DFT results

Crystal & System & Functional & Mean distance from O to 2 Al neighbours (for the defect's O) [Å] \\
\hline
AlN & nearest-neighbor O$_{\mathrm{N}}$–Sc$_{\mathrm{Al}}$ pair, Cs geometry, charge q = -1 & PBEsol at r²SCAN's lattice & 1.784 \\